m-hafnium oxide, complex of a Ti atom occupying a Hf lattice site and a Ca atom occupying a Hf lattice site (TiHf–CaHf), charge -1, spin 1/2, about C1 symmetry, nucleus: O with 3 Hf at 2.05 to 2.13 Å, 2.73 Å from the atom with the most spin; PBEsol on HSE06 geometries (remark: this charge is never the stable one; the sign means little, as η is near 1); CQ(¹⁷O) 0.53 MHz